Calculated properties

1. HfNb2Se6 (space group P-31m): PBEsol+DMFT largest long-lived d-shell local moment in the paramagnetic state 0.228 μ_B, largest instantaneous d-electron local moment 1.713 μ_B, quasi-particle mass in units of the bare band mass 1.148
2. monoclinic CuBSe2 (space group C2/m, no. 12): PBEsol+DMFT largest long-lived d-shell local moment in the paramagnetic state 0.014 μ_B, largest instantaneous d-electron local moment 0.435 μ_B, quasi-particle mass in units of the bare band mass 1.007
3. orthorhombic NbV5 (space group Cmmm, no. 65): PBEsol+DMFT largest long-lived d-shell local moment in the paramagnetic state 0.352 μ_B, largest instantaneous d-electron local moment 1.917 μ_B, quasi-particle mass in units of the bare band mass 1.312
4. hcp Ni (space group P63/mmc, no. 194), under +3% shear between [1-100] and [11-20]: PBEsol+DMFT largest long-lived d-shell local moment in the paramagnetic state 0.338 μ_B, largest instantaneous d-electron local moment 1.041 μ_B, quasi-particle mass in units of the bare band mass 2.317
5. Ti3AlC (space group Pm-3m): PBEsol+DMFT largest long-lived d-shell local moment in the paramagnetic state 0.118 μ_B, largest instantaneous d-electron local moment 1.602 μ_B, quasi-particle mass in units of the bare band mass 1.184
6. orthorhombic TiSi (space group Cmcm, no. 63): PBEsol+DMFT largest long-lived d-shell local moment in the paramagnetic state 0.000 μ_B, largest instantaneous d-electron local moment 1.641 μ_B, quasi-particle mass in units of the bare band mass 1.146
7. tetragonal Cu2FeI4 (space group I-42m, no. 121): PBEsol+DMFT largest long-lived d-shell local moment in the paramagnetic state 3.898 μ_B, largest instantaneous d-electron local moment 3.913 μ_B
8. Ti2S (space group P-3m1), on the lattice of Hf2S: PBEsol+DMFT largest long-lived d-shell local moment in the paramagnetic state 0.133 μ_B, largest instantaneous d-electron local moment 1.653 μ_B, quasi-particle mass in units of the bare band mass 1.275
9. alpha-TiAu: PBEsol+DMFT largest long-lived d-shell local moment in the paramagnetic state 0.095 μ_B, largest instantaneous d-electron local moment 1.659 μ_B, quasi-particle mass in units of the bare band mass 1.155
10. tetragonal MnFeAl2 (space group P4/mmm, no. 123), (100) biaxial strain, ε∥ = +2%, ε⊥ = 0: PBEsol+DMFT largest long-lived d-shell local moment in the paramagnetic state 2.431 μ_B, largest instantaneous d-electron local moment 2.864 μ_B
11. orthorhombic YPdAuAg (space group F222, no. 22): PBEsol+DMFT largest long-lived d-shell local moment in the paramagnetic state 0.016 μ_B, largest instantaneous d-electron local moment 0.691 μ_B, quasi-particle mass in units of the bare band mass 1.006
12. Sc2NiAl8 (space group P4/mmm): PBEsol+DMFT largest long-lived d-shell local moment in the paramagnetic state 0.023 μ_B, largest instantaneous d-electron local moment 0.946 μ_B, quasi-particle mass in units of the bare band mass 1.015